When a Mo atom (bonded to 6 F, and to 2 O of the surface) of intact adsorbed MoF6 on hydroxyl-covered monoclinic HfO2(-111) with OH densities of 2.3 nm⁻² (terminal) and 2.3 nm⁻² (bridging) (surface concentration Γ = 0.76 nm⁻²) is calculated with r2SCAN+rVV10 (remark: partly dissociated, with a bond stretched by over 18%), the shortest bond length Mo-F is 1.83 Å, the longest bond length Mo-F is 2.17 Å, the shortest bond length Mo-O (to the surface) is 1.94 Å, the longest bond length Mo-O (to the surface) is 1.95 Å and the height above the adsorbate-free surface's top heavy atom is 0.8 Å.